Ti4CuNi (space group P4/mmm, #123)
functional: MACE-MPA-0 (machine-learned potential)
VRH shear modulus G: 53.36 GPa
Young's modulus E in the Hill approximation: 142.8 GPa
c11: 208.7 GPa
c12: 95.73 GPa
c13: 132.1 GPa
c33: 187.9 GPa

FeMnNi3 (space group Cmcm, #63)
functional: PET-OMat-S (machine-learned potential)
VRH shear modulus G: 68.97 GPa
Young's modulus E in the Hill approximation: 179.7 GPa
Poisson's ratio (Hill): 0.303
polycrystalline longitudinal sound velocity: 5.436 km s⁻¹
aggregate shear-wave velocity VS: 2.892 km s⁻¹
Debye temperature ΘD from the average sound velocity: 425.6 K

TlSe-type thallium indium sulfide
functional: PBEsol
VRH shear modulus G: 15.23 GPa
Young's modulus E in the Hill approximation: 39.58 GPa
c11: 52.48 GPa
c12: 16.98 GPa
c13: 17.55 GPa

K5PdAgO2 (space group P4/mmm, #123)
functional: GAM
VRH shear modulus G: 11.04 GPa
Young's modulus E in the Hill approximation: 27.84 GPa
c11: 38.84 GPa
c12: 6.21 GPa
c13: 8.33 GPa

Li2InGaSe2Te2 (space group Aem2, #39)
functional: PET-OMAD-S+D3(BJ) (machine-learned potential)
VRH shear modulus G: 11.10 GPa
Young's modulus E in the Hill approximation: 29.69 GPa
highest phonon frequency at q = 0 for the cell used in the calculation: 402.2 cm⁻¹
ΔE relative to the C2 configuration: 36.51 meV/atom
Poisson's ratio (Hill): 0.338
polycrystalline longitudinal sound velocity: 3.055 km s⁻¹

In2GaAlN4 (space group P3m1, #156)
functional: PBEsol
VRH shear modulus G: 71.78 GPa
Young's modulus E in the Hill approximation: 187.1 GPa
c11: 256.1 GPa
c12: 108.0 GPa
c13: 96.34 GPa

Ga2Al5P4Bi3 (space group R3m, #160)
functional: PET-OMAD-S (machine-learned potential)
VRH shear modulus G: 24.73 GPa
Young's modulus E in the Hill approximation: 65.12 GPa
c11: 91.17 GPa
c12: 43.26 GPa
c13: 38.05 GPa
c33: 113.3 GPa

TiPdSi2 (space group Pmmm, #47)
functional: PET-OMat-S (machine-learned potential)
VRH shear modulus G: 29.34 GPa
Young's modulus E in the Hill approximation: 82.35 GPa
Poisson's ratio (Hill): 0.404
polycrystalline longitudinal sound velocity: 5.446 km s⁻¹
aggregate shear-wave velocity VS: 2.189 km s⁻¹
Debye temperature ΘD from the average sound velocity: 304.3 K

Hg2Mg2SSe3 (space group P3m1, #156)
functional: PET-OMAD-S (machine-learned potential)
VRH shear modulus G: 12.75 GPa
Young's modulus E in the Hill approximation: 35.23 GPa
c11: 69.16 GPa
c12: 45.74 GPa
c13: 34.82 GPa
c33: 76.00 GPa

NaAgI6 (space group P-1, #2)
functional: PET-OMAD-S (machine-learned potential)
VRH shear modulus G: 4.58 GPa
Young's modulus E in the Hill approximation: 11.98 GPa
Poisson's ratio (Hill): 0.307
polycrystalline longitudinal sound velocity: 1.907 km s⁻¹
aggregate shear-wave velocity VS: 1.006 km s⁻¹
Debye temperature ΘD from the average sound velocity: 97.21 K

NaLaCu2I6 (space group R-3)
functional: PET-OMat-S (machine-learned potential)
VRH shear modulus G: 5.01 GPa
Young's modulus E in the Hill approximation: 13.55 GPa
Poisson's ratio (Hill): 0.352
polycrystalline longitudinal sound velocity: 2.237 km s⁻¹
aggregate shear-wave velocity VS: 1.068 km s⁻¹
Debye temperature ΘD from the average sound velocity: 104.8 K

Hg3Zn2Se5 (space group R3m)
functional: PET-MAD-S 1.6 (machine-learned potential)
VRH shear modulus G: 17.95 GPa
Young's modulus E in the Hill approximation: 48.16 GPa
c11: 75.05 GPa
c12: 36.41 GPa
c13: 34.73 GPa
c33: 97.57 GPa

In3Ga3P5As (space group P3m1, #156)
functional: PET-MAD-S 1.6 (machine-learned potential)
VRH shear modulus G: 37.39 GPa
Young's modulus E in the Hill approximation: 94.81 GPa
c11: 123.2 GPa
c12: 43.28 GPa
c13: 34.47 GPa
c33: 142.1 GPa

Ru3Co3Ni2 (space group Immm), on the lattice of Fe3Co3Ni2
functional: r2SCAN
remark: doubtful
VRH shear modulus G: 68.15 GPa
Young's modulus E in the Hill approximation: 189.5 GPa
Poisson's ratio (Hill): 0.390
polycrystalline longitudinal sound velocity: 5.845 km s⁻¹
aggregate shear-wave velocity VS: 2.481 km s⁻¹
Debye temperature ΘD from the average sound velocity: 373.2 K

Pt3RhCo6 (space group P3m1, #156)
functional: MACE-MPA-0 (machine-learned potential)
VRH shear modulus G: 94.67 GPa
Young's modulus E in the Hill approximation: 248.8 GPa
c11: 390.4 GPa
c12: 169.3 GPa
c13: 133.5 GPa
c33: 357.8 GPa

Pd2CuAuZn (space group Cmcm, #63)
functional: PET-OMat-S (machine-learned potential)
VRH shear modulus G: 39.57 GPa
Young's modulus E in the Hill approximation: 108.6 GPa
Poisson's ratio (Hill): 0.372
polycrystalline longitudinal sound velocity: 4.025 km s⁻¹
aggregate shear-wave velocity VS: 1.814 km s⁻¹
Debye temperature ΘD from the average sound velocity: 247.7 K

FeNi6Zn (space group P4/mmm)
functional: MACE-MPA-0 (machine-learned potential)
VRH shear modulus G: 85.96 GPa
Young's modulus E in the Hill approximation: 223.2 GPa
c11: 249.3 GPa
c12: 144.9 GPa
c13: 153.6 GPa
c33: 258.9 GPa

Be2ZnSSe2 (space group Cmc21, #36)
functional: PET-MAD-S 1.6 (machine-learned potential)
VRH shear modulus G: 47.85 GPa
Young's modulus E in the Hill approximation: 119.3 GPa
Poisson's ratio (Hill): 0.247
polycrystalline longitudinal sound velocity: 5.802 km s⁻¹
aggregate shear-wave velocity VS: 3.363 km s⁻¹
Debye temperature ΘD from the average sound velocity: 424.9 K

Zr3Fe2Cu (space group Cmmm, #65)
functional: PET-OMat-S (machine-learned potential)
VRH shear modulus G: 43.24 GPa
Young's modulus E in the Hill approximation: 116.5 GPa
Poisson's ratio (Hill): 0.347
polycrystalline longitudinal sound velocity: 4.931 km s⁻¹
aggregate shear-wave velocity VS: 2.387 km s⁻¹
Debye temperature ΘD from the average sound velocity: 314.5 K

Ta2Mo5 (space group C2/m, #12), at the lattice parameters of V2Mo5
functional: MACE-MPA-0 (machine-learned potential)
VRH shear modulus G: 134.7 GPa
Young's modulus E in the Hill approximation: 369.1 GPa
Poisson's ratio (Hill): 0.370
polycrystalline longitudinal sound velocity: 7.030 km s⁻¹
aggregate shear-wave velocity VS: 3.193 km s⁻¹
Debye temperature ΘD from the average sound velocity: 433.5 K

IrCu3Al4 (space group P4/mmm, #123)
functional: MACE-MPA-0 (machine-learned potential)
VRH shear modulus G: 41.06 GPa
Young's modulus E in the Hill approximation: 112.7 GPa
c11: 158.0 GPa
c12: 139.0 GPa
c13: 133.6 GPa
c33: 197.8 GPa

HfZr2Pt4Bi4 (space group Aem2, #39)
functional: MACE-MPA-0+D3(BJ) (machine-learned potential)
VRH shear modulus G: 38.15 GPa
Young's modulus E in the Hill approximation: 102.6 GPa
highest phonon frequency at q = 0 for the cell used in the calculation: 191.4 cm⁻¹
ΔE relative to the I-42m configuration: 7.971 meV/atom
Poisson's ratio (Hill): 0.345
polycrystalline longitudinal sound velocity: 3.631 km s⁻¹

AuAlSnSe4 (space group I-4, #82)
functional: MACE-MPA-0 (machine-learned potential)
VRH shear modulus G: 12.57 GPa
Young's modulus E in the Hill approximation: 33.12 GPa
c11: 39.67 GPa
c12: 20.12 GPa
c13: 27.66 GPa
c33: 47.88 GPa

Na4SeO5 (space group I4, #79)
functional: PBEsol
VRH shear modulus G: 26.68 GPa
Young's modulus E in the Hill approximation: 65.59 GPa
c11: 55.24 GPa
c12: 27.44 GPa
c13: 32.95 GPa

VSi4C4Sn (space group Cm, #8)
functional: SevenNet-0 (machine-learned potential)
VRH shear modulus G: 61.45 GPa
Young's modulus E in the Hill approximation: 163.9 GPa
Poisson's ratio (Hill): 0.334
polycrystalline longitudinal sound velocity: 7.389 km s⁻¹
aggregate shear-wave velocity VS: 3.689 km s⁻¹
Debye temperature ΘD from the average sound velocity: 536.2 K

NiAs-type nickel monoselenide
functional: PET-OMat-S (machine-learned potential)
VRH shear modulus G: 27.38 GPa
Young's modulus E in the Hill approximation: 75.85 GPa
c11: 151.8 GPa
c12: 98.25 GPa
c13: 83.43 GPa
c33: 158.0 GPa

ordered MgS0.125Se0.875 (space group P3m1, #156)
functional: SevenNet-0 (machine-learned potential)
VRH shear modulus G: 17.89 GPa
Young's modulus E in the Hill approximation: 47.59 GPa
c11: 73.22 GPa
c12: 37.65 GPa
c13: 31.16 GPa
c33: 74.43 GPa

CrFeNi6 (space group P4/mmm, #123)
functional: MEAM (force field)
VRH shear modulus G: 79.82 GPa
Young's modulus E in the Hill approximation: 209.4 GPa
c11: 254.6 GPa
c12: 148.5 GPa
c13: 153.4 GPa
c33: 245.8 GPa

ordered Cs0.5K2.5As (space group P3m1, #156), at the lattice parameters of CsK5P2
functional: PBEsol
VRH shear modulus G: 7.36 GPa
Young's modulus E in the Hill approximation: 19.39 GPa
c11: 29.89 GPa
c12: 16.14 GPa
c13: 7.82 GPa
c33: 36.04 GPa

BaMg5Ga2 (space group Immm, #71)
functional: SevenNet-0 (machine-learned potential)
VRH shear modulus G: 13.88 GPa
Young's modulus E in the Hill approximation: 36.36 GPa
Poisson's ratio (Hill): 0.310
polycrystalline longitudinal sound velocity: 3.949 km s⁻¹
aggregate shear-wave velocity VS: 2.071 km s⁻¹
Debye temperature ΘD from the average sound velocity: 234.2 K

rutile titanium(IV) oxide (space group P42/mnm, #136)
functional: MACE-MPA-0 (machine-learned potential)
VRH shear modulus G: 103.6 GPa
Young's modulus E in the Hill approximation: 264.8 GPa
relative total energy (Pbcn phase taken as zero): -5.78 meV/atom
Poisson's ratio (Hill): 0.278
lab value: shear modulus = 115 GPa (rutile, isotropic average), Young's modulus = 283 GPa (rutile, ceramic), Poisson's ratio = 0.28 (rutile)

Rb2NbSeCl5 (space group I4mm, #107)
functional: PET-MAD-S 1.6 (machine-learned potential)
VRH shear modulus G: 7.74 GPa
Young's modulus E in the Hill approximation: 19.78 GPa
c11: 27.80 GPa
c12: 5.89 GPa
c13: 11.46 GPa
c33: 20.65 GPa